compound	space group	case	functional	result	experiment
high quartz (SiO₂)	-	ε_biax = +2.4% in the (0001) plane, all other strains zero	r²SCAN	calculated E_gap 6.0 eV	unstrained SiO2 (phase not stated): band gap = 9.0 eV (300 K)
Sn₂ZnCuO₆	R3, No. 146	at 16 GPa	PBE	net spin moment 0.1 Bohr magnetons per atom	-
PdNi3	Fm-3m	at 3 GPa	PBEsol	calculated E_gap 0.0 eV	-
HgCdTe₂	P-4m2, No. 115	-	r²SCAN	Hill shear modulus 13.98 GPa; Young's modulus (Voigt–Reuss–Hill average) 37.61 GPa; C11 63.38 GPa; C12 22.95 GPa; C13 34.89 GPa	-